DFT results

crystal  symmetry  theory  enthalpy of formation [eV per atom]  measured
Na3Fe2O6  C2/m  DFT (r2SCAN)  -1.57  -
intermetallic Mn$_{5}$RhPd$_{2}$  I4/mmm  DFT (r2SCAN)  -0.35  -
SiO$_{2}$  Ima2  r2SCAN0  -3.09  SiO2 (alpha quartz, P3121): formation enthalpy = -910.94 kJ/mol, or -3.1471 eV/atom
NaBaTiNbO6  R3m  DFT (r2SCAN)  -3.05  -